DFT results

Task: estimate the HSE06 result for AlCuLi2Sb2 [P-4m2, no. 115].
Answer: static k value 18.6

Task: estimate the r²SCAN+rVV10 result for TlPSe2S [Cmmm].
Answer: static k value 15.0

Q: What does PBEsol give for Ti2KN3 [P-3m1, no. 164]?
A: The static k value is 85.8.

Q: What does r²SCAN+rVV10 give for Ga2CdTe2Cl4 [P2/m, no. 10]?
A: The static k value is 9.4.